First-principles data

Crystal & Space group & Case & Theory & Result \\
\hline
orthorhombic intermetallic FeNi4Pt3 & Immm & - & r2SCAN with spin–orbit coupling & orbital magnetic moment of iron with spins along the b axis 0.080 μ_B; Fe orbital moment for magnetization along the c axis 0.082 μ_B \\
rhombohedral intermetallic Ba2MgPd & R3m & - & r2SCAN+rVV10 & magnetization M 0.00 μB/atom \\
triclinic intermetallic Mg13Au2 & P-1 & 197Au Mössbauer spectrum & r2SCAN & Au quadrupole splitting -0.65 mm/s; electric field gradient (EFG) V_zz at gold nuclei -5.63 ×10²¹ V/m²; Au quadrupolar asymmetry parameter η_Q 0.70 \\
cubic lanthanum iridium silicide (LaIrSi) & P2_13 & - & r2SCAN & Ir quadrupolar coupling magnitude 737 MHz; highest Ir NQR frequency 369 MHz \\